Simulation summary

## diniobium nitride (space group P-31m), palladium on the nitrogen site (Pd_N), energetically preferred site among the inequivalent ones
r2SCAN results
Pd Bader charge: -1.42 e
magnetic moment on the Pd atom: 0 μ_B
relaxation volume: 18.0 Å^3
nearest Pd–Nb separation: 2.34 Å
nearest Pd–N separation: 2.94 Å

## Mo3Al (space group Pm-3n), Pd on Al's site
r2SCAN results
Pd Bader charge: -0.97 e
magnetic moment on the Pd atom: 0 μ_B
relaxation volume: 1.4 Å^3
nearest Pd–Mo separation: 2.77 Å

## niobium nitride (space group P-6m2), palladium diffusing by the vacancy mechanism, substitutional on the N site, paired with V_N
r2SCAN results
Bader charge on Pd at the saddle point: -0.78 e
magnetic moment of Pd at the transition state: 0 μ_B
V_rel (saddle point): 16.7 Å^3
minimum Pd-N distance at the transition state: 2.12 Å
minimum Pd-Nb distance at the transition state: 2.36 Å

## nickel disilicide (space group Fm-3m), palladium diffusing by the vacancy mechanism, substitutional on the Si site, paired with V_Si
r2SCAN results
Bader charge on Pd at the saddle point: -0.30 e
magnetic moment of Pd at the transition state: 0 μ_B
V_rel (saddle point): -6.0 Å^3
minimum Pd-Ni distance at the transition state: 2.42 Å
minimum Pd-Si distance at the transition state: 2.45 Å

## tungsten disilicide (space group I4/mmm), palladium on the tungsten site (Pd_W)
r2SCAN results
Pd Bader charge: -0.59 e
magnetic moment on the Pd atom: 0 μ_B
relaxation volume: 2.7 Å^3
nearest Pd–Si separation: 2.63 Å
nearest Pd–W separation: 3.23 Å

## RhSi (space group Pnma), Pd migration by the vacancy mechanism, on Si's site, paired with a vacancy of Si, axes b < a < c
r2SCAN results
Q_Bader(Pd), lowest-energy state: -0.29 e
magnetic moment of the palladium atom in the minimum-energy configuration: 0 μ_B
ΔV_rel (ground state): 1.2 Å^3
minimum Pd-Si distance in the ground state: 2.41 Å
minimum Pd-Rh distance in the ground state: 2.54 Å

## an extra Pd atom in amorphous Ni55W45, relaxed from the largest voids, mean over sites
r2SCAN results
remark: a learned potential made the glass
Bader charge of Pd at the transition state of the easiest hop: -0.61 e
atoms-in-molecules (AIM) volume of Pd at the saddle of the easiest diffusion jump: 16.1 Å^3
μ(Pd) at the saddle point, lowest-barrier hop: 0 μ_B
distance from Pd to its nearest atom at the easiest hop's saddle: 2.40 Å

## iridium oxide (space group P4₂/mnm), palladium on the iridium site (Pd_Ir)
r2SCAN results
Pd Bader charge: 1.50 e
magnetic moment on the Pd atom: 0 μ_B
relaxation volume: 0.3 Å^3
nearest Pd–O separation: 1.99 Å

## Mo2C (space group Pbcn), Pd on Mo's site
r2SCAN results
Pd Bader charge: -0.14 e
magnetic moment on the Pd atom: 0 μ_B
relaxation volume: 0.5 Å^3
nearest Pd–C separation: 2.12 Å